Calculated properties

According to r2SCAN meta-GGA, Zn₂Pt₃O₈ in R3m has a heat of formation of -0.88 eV atom⁻¹.
According to r2SCAN+U, PdVSiO5 in Cmme has a magnetic moment per atom of 0.00 Bohr magnetons per atom.
At the DFT (PBE) level, TiMoC₂ in R3̄m shows a heat of formation of -0.44 eV atom⁻¹.
At the r2SCAN+U, with Eu²⁺ and U = 5 eV level, EuLuAgS₃ in C2/m shows an energy position of the first unoccupied 4f state from r²SCAN+U of 9.7 eV and a position of the highest occupied 4f level (r2SCAN+U) of -0.6 eV.
At the r2SCAN meta-GGA level, Be₂GeO₄ in R3̄ shows a calculated smallest direct gap of 4.96 eV.
At the r2SCAN meta-GGA level, Li₁₀Ge₅IrO₁₈ in P1 shows a ferromagnetic stabilization energy relative to the lowest competing magnetic order of -55.4 meV per magnetic atom.
At the r2SCAN meta-GGA level, potassium trifluoroberyllate in P2₁2₁2₁ shows a heat of formation of -3.38 eV atom⁻¹.
According to r2SCAN+rVV10, BaGeCl₆ in P6₃/m has a V/N of 27.1 A^3/atom.
According to r2SCAN meta-GGA, Ra₂NiFeO₆ in R3̄m has a heat of formation of -2.02 eV atom⁻¹.
According to DFT (PBE), NaInS2 in I41/amd has a density of 3.86 g/cm³, a signed distance to the hull of all other phases (positive above) of 58 meV atom⁻¹ and a crystal binding energy relative to isolated atoms of 3.20 eV atom⁻¹.
According to r2SCAN meta-GGA, ScTi₄C₄N in I4/mmm has a density of 4.77 g/cm³, a crystal binding energy relative to isolated atoms of 6.98 eV atom⁻¹ and a D(EF) of 0.12 per eV per atom.
According to DFT (PBE), Li₅Co₃H₁₂ in Im3̄m has a V/N of 6.8 A^3/atom.